DFT results

- second intermediate in the aqueous cleavage of the Ge-Ge bond of GeH2(OH)-GeH3 (a cluster model of germanium) by F⁻ with NH4⁺, 3 further explicit waters, etchant at 1 mol/L, its parts already together, associative path; at this point: with the bond broken and a new group on the center: ωB97M-V/SMD//B3LYP-D4 partial charge on the central Ge from IAO population analysis 1.24 e, partial charge on the leaving germanium from intrinsic atomic orbital analysis -0.37 e, Wiberg bond order of the new Ge–F bond 0.56
- TS2 (Ge–Si bond cleavage, SiGe model cluster GeH2F-SiH3, aqueous F⁻ etchant), 3 further explicit waters, etchant at 1 mol/L, direct path with no adduct; at this point: H transfer: ωB97M-V/SMD//B3LYP-D4 partial charge on the central Ge from IAO population analysis 1.25 e, partial charge on the leaving silicon from intrinsic atomic orbital analysis -0.06 e
- TS2 for NH3-assisted Ge–Si hydrolysis of Ge(SiH3)3-SiH3 (SiGe cluster model) in water, 3 further explicit waters, etchant at 1 mol/L, direct path with no adduct; at this point: H transfer: ωB97M-V/SMD//B3LYP-D4 partial charge on the central Ge from IAO population analysis 0.30 e, partial charge on the leaving silicon from intrinsic atomic orbital analysis 0.02 e
- the fourth intermediate in the aqueous oxidation of the Ge-Sn bond of GeF3-SnH3 (a cluster model of GeSn) by HO2⁻, 3 further explicit waters, etchant at 1 mol/L, multistep oxidation; at this point: with the bond broken and nothing in its place: ωB97M-V/SMD//B3LYP-D4 partial charge on the central Ge from IAO population analysis 0.99 e, partial charge on the leaving tin from intrinsic atomic orbital analysis 1.05 e
- the sixth intermediate in the aqueous oxidation of the Ge-Si bond of Ge(OH)3-SiH3 (a cluster model of SiGe) by peracetic acid with HF, 3 further explicit waters, etchant at 1 mol/L, its parts already together, multistep oxidation; at this point: with the bond broken and nothing in its place: ωB97M-V/SMD//B3LYP-D4 partial charge on the central Ge from IAO population analysis 0.89 e, partial charge on the leaving silicon from intrinsic atomic orbital analysis 1.07 e